First-principles data

Q: What does r2SCAN give for Na2BeSiO4 (Cm)?
A: The net moment is 0.0 μB/atom.

Task: estimate the rev-vdW-DF2 result for Lu(NO2)Cl2 (P-1).
Answer: net moment 0.0 μB/atom

Task: estimate the r2SCAN+rVV10 result for Li2ZrP2 (P-3m1).
Answer: net moment 0.0 μB/atom

Q: What does r2SCAN give for NiRhH2 (No. 129)?
A: The net moment is 0.1 μB/atom.

Task: estimate the r2SCAN result for BaPdBi (No. 187).
Answer: net moment 0.0 μB/atom

Q: What does r2SCAN+rVV10 give for Rb4AuCl3 (No. 123)?
A: The net moment is 0.0 μB/atom.

Task: estimate the optB86b-vdW result for Sn3TaS2 (No. 160).
Answer: net moment 0.0 μB/atom

Task: estimate the r2SCAN+rVV10 result for HgNbS2 (P-6m2).
Answer: net moment 0.0 μB/atom

Task: estimate the r2SCAN result for Tl6UO12 (No. 148).
Answer: net moment 0.0 μB/atom

Task: estimate the r2SCAN result for BaSrSb2O6 (No. 146).
Answer: net moment 0.0 μB/atom

Task: estimate the PBEsol result for rutile titanium(IV) oxide (No. 136).
Answer: net moment 0.0 μB/atom

Q: What does r2SCAN give for Ti2BS (P63/mmc)?
A: The net moment is 0.0 μB/atom.

Q: What does r2SCAN give for La2Ir2I (No. 187)?
A: The net moment is 0.0 μB/atom.

Q: What does rev-vdW-DF2 give for CdPSeS2 (No. 12)?
A: The net moment is 0.0 μB/atom.

Q: What does r2SCAN give for MoNiZn (No. 216)?
A: The net moment is 0.0 μB/atom.

Task: estimate the r2SCAN+rVV10 result for Sr3Zn3Sb4 (No. 220).
Answer: net moment 0.0 μB/atom

Q: What does r2SCAN+D4 give for GaCl (gallium(I) chloride) (No. 63)?
A: The net moment is 0.0 μB/atom.

Task: estimate the r2SCAN result for NaPtB (P63/mmc).
Answer: net moment 0.0 μB/atom

Q: What does r2SCAN give for TbAgTe2 (No. 113) (remark: 4f moments left out)?
A: The net moment is 0.0 μB/atom.

Task: estimate the r2SCAN result for CaMg2Pd4 (No. 139).
Answer: net moment 0.0 μB/atom

Q: What does r2SCAN give for Ca2PdIn (P4/mmm)?
A: The net moment is 0.0 μB/atom.

Q: What does HSE06+D3 give for BiBr3 (bismuth(III) bromide) (No. 63)?
A: The net moment is 0.0 μB/atom.

Q: What does r2SCAN give for Sc3PbC (No. 221)?
A: The net moment is 0.0 μB/atom.

Q: What does r2SCAN give for RaAg2S2 (No. 164)?
A: The net moment is 0.0 μB/atom.